formula & space group & case & experiment & functional & result \\
\hline
Ba2CuTeO6 & I4/mmm & - & - & r2SCAN & ρ 6.85 g/cm³; ΔE vs. competing phases 7 meV/atom; atomization energy per atom 4.73 eV per atom \\
Heusler ScPd2In & - & - & - & PBEsol & ρ 9.08 g/cm³; D(EF) 0.50 per eV per atom \\
TaSe2S & P21/m & - & - & r²SCAN+rVV10 & ρ 7.60 g/cm³; ΔE vs. competing phases 31 meV/atom; atomization energy per atom 5.01 eV per atom; D(EF) 0.25 per eV per atom \\
HfTaB4 & Immm & - & - & r2SCAN & E_form -0.9 eV per atom \\
ordered Na0.5Li0.5Cl & P4/mmm & - & - & r2SCAN & volume per atom 20 Å3/atom \\
BaThTe4 & P21 & gap: G0W0, wavelength: 1064, thickness: 500 & - & an independent-particle absorption spectrum (r²SCAN+rVV10, shifted to G0W0's gap) & calculated offset of the absorption edge above Eg 0.54 eV; spread in the absorption edge across light polarizations 0.28 eV; abs. coeff. (1064 nm) 38.78 per μm; maximum theoretical power conversion efficiency (PCE) of a solar absorber layer 500 nm thick 6.7 %; index of refraction at 1064 nm 5.36; birefringence (λ = 1064 nm) 3.111 \\
KI & P63/mmc & - & KI (Fm-3m): density = 3.13 g/cm³ (theoretical density), cohesive energy = 2.7 eV per atom & r2SCAN & ρ 2.48 g/cm³; ΔE vs. competing phases 67 meV/atom; atomization energy per atom 2.70 eV per atom \\
LiRuPtGe & Pnma & - & - & PBEsol & magnetic moment 0.0 μB/atom \\
NbOCl2 & C2 & gap: HSE06, wavelength: 420, thickness: 500 & - & r²SCAN+rVV10 with independent particles and HSE06's gap & abs. coeff. (420 nm) 0.81 per μm; maximum theoretical power conversion efficiency (PCE) of a solar absorber layer 500 nm thick 13.3 %; high-frequency dielectric constant ε∞ in the independent-particle approximation 5.17 \\
Cs2TlVO4 & Imm2 & - & - & r2SCAN & volume per atom 23 Å3/atom \\
Ta2MoH2 & Imm2 & - & - & r2SCAN & ρ 13.50 g/cm³; atomization energy per atom 5.39 eV per atom; D(EF) 0.26 per eV per atom \\
Pb2ScF7 & Immm & - & - & r2SCAN & E_form -3.2 eV per atom \\